DFT results

At the HSE06 on r²SCAN+rVV10 geometries level, 4L GaS (AbbA/BaaB/AbbA/BaaB) (sites lettered from the bottom, anions in capitals) (remark: not checked against measurements) shows a mean electrostatic potential at layer 2's atoms minus layer 1's (from the bottom) of 7.5 mV, a mean electrostatic potential at layer 3's atoms minus layer 2's (from the bottom) of 0.0 mV and a mean electrostatic potential at layer 4's atoms minus layer 3's (from the bottom) of -7.5 mV. At the HSE06 on r²SCAN+rVV10 geometries level, a 6-layer stack of BN in Ab Bc Ca Bc Ca Bc stacking (sites lettered from the bottom, anions in capitals) (remark: not checked against measurements) shows a mean electrostatic potential at layer 2's atoms minus layer 1's (from the bottom) of 134.7 mV, a mean electrostatic potential at layer 3's atoms minus layer 2's (from the bottom) of 115.5 mV, a mean electrostatic potential at layer 4's atoms minus layer 3's (from the bottom) of -111.5 mV, a mean electrostatic potential at layer 5's atoms minus layer 4's (from the bottom) of 109.2 mV and a mean electrostatic potential at layer 6's atoms minus layer 5's (from the bottom) of -130.3 mV. At the optB86b-vdW level, a 6-layer stack of MoS2 in AbA BcB CaC BcB AbA BcB stacking (sites lettered from the bottom, anions in capitals) (remark: not checked against measurements) shows a mean electrostatic potential at layer 2's atoms minus layer 1's (from the bottom) of -50.2 mV, a mean electrostatic potential at layer 3's atoms minus layer 2's (from the bottom) of -57.7 mV, a mean electrostatic potential at layer 4's atoms minus layer 3's (from the bottom) of 57.8 mV, a mean electrostatic potential at layer 5's atoms minus layer 4's (from the bottom) of 58.1 mV and a mean electrostatic potential at layer 6's atoms minus layer 5's (from the bottom) of -65.3 mV. At the optB86b-vdW level, a 5-layer stack of H-MoTe2 in AbA BcB CaC AbA CaC stacking (sites lettered from the bottom, anions in capitals) (remark: not checked against measurements) shows a mean electrostatic potential at layer 2's atoms minus layer 1's (from the bottom) of -47.0 mV, a mean electrostatic potential at layer 3's atoms minus layer 2's (from the bottom) of -57.6 mV, a mean electrostatic potential at layer 4's atoms minus layer 3's (from the bottom) of -53.1 mV and a mean electrostatic potential at layer 5's atoms minus layer 4's (from the bottom) of 42.4 mV. At the HSE06 on r²SCAN+rVV10 geometries level, a 4-layer stack of GaSe in AbbA CaaC BccB CbbC stacking (sites lettered from the bottom, anions in capitals) (remark: not checked against measurements) shows a mean electrostatic potential at layer 2's atoms minus layer 1's (from the bottom) of 24.0 mV, a mean electrostatic potential at layer 3's atoms minus layer 2's (from the bottom) of 15.6 mV and a mean electrostatic potential at layer 4's atoms minus layer 3's (from the bottom) of -8.7 mV. At the optB86b-vdW level, a 6L WSe2 stack with AbA BcB AbA CaC AbA BcB stacking (sites lettered from the bottom, anions in capitals) (remark: not checked against measurements) shows a mean electrostatic potential at layer 2's atoms minus layer 1's (from the bottom) of -39.2 mV, a mean electrostatic potential at layer 3's atoms minus layer 2's (from the bottom) of 49.1 mV, a mean electrostatic potential at layer 4's atoms minus layer 3's (from the bottom) of 49.6 mV, a mean electrostatic potential at layer 5's atoms minus layer 4's (from the bottom) of -49.8 mV and a mean electrostatic potential at layer 6's atoms minus layer 5's (from the bottom) of -58.6 mV.